| crystal | space group | case | theory | remark | result |
|---|---|---|---|---|---|
| strontium calcium phosphide (Sr2CaP2) | Ibam, orthorhombic | C-on-P substitution | r2SCAN+rVV10 with HSE06 band edges | - | unpaired-spin count for q = +2 1; unpaired-spin count for q = 0 1; unpaired-spin count for q = -1 0.00 |
| tetragonal O3PbTi | - | Ti vacancy | r2SCAN with HSE06 band edges | - | unpaired-spin count for q = +1 1; unpaired-spin count for q = 0 2; unpaired-spin count for q = -1 1; unpaired-spin count for q = -2 0.00; unpaired-spin count for q = -4 0.00 |
| beta-N4Si3 | P63/m, hexagonal | antisite N on the Si sublattice | r2SCAN with HSE06 band edges | - | unpaired-spin count for q = +1 0.00; unpaired-spin count for q = 0 1; unpaired-spin count for q = -1 0.00; unpaired-spin count for q = -2 1; unpaired-spin count for q = -3 0.00 |
| sulvanite Cu3VS4 | P-43m | interstitial V | r2SCAN with HSE06 band edges | - | unpaired-spin count for q = +2 3; unpaired-spin count for q = +1 4; unpaired-spin count for q = 0 5; unpaired-spin count for q = -1 2 |
| O26Si4Sr3Ta6 | P-62m, hexagonal | N-on-O substitution, 3g (0.71, 0, 0.5) | r2SCAN with HSE06 band edges | further charges may be stable | unpaired-spin count for q = +3 0.00; unpaired-spin count for q = +2 1; unpaired-spin count for q = +1 2; unpaired-spin count for q = -1 0.00 |
| silver magnesium indium telluride (AgMg2InTe4) | I-42m, tetragonal | Fe-on-Mg substitution | r2SCAN+rVV10 with HSE06 band edges | - | unpaired-spin count for q = +1 5; unpaired-spin count for q = 0 4; unpaired-spin count for q = -1 3 |
| molybdenite (MoS2) | P63/mmc, hexagonal | Ni at an interstitial site | r2SCAN+rVV10 with HSE06 band edges | further charges may be stable | unpaired-spin count for q = +1 1; unpaired-spin count for q = 0 0.00 |
| potassium gold sulfide (KAuS5) | Ibam, orthorhombic | P-on-S substitution, Wyckoff site 16k, x = 0.21, y = 0.18, z = 0.11 | r2SCAN with HSE06 band edges | - | unpaired-spin count for q = +1 0.00; unpaired-spin count for q = 0 1; unpaired-spin count for q = -1 0.00 |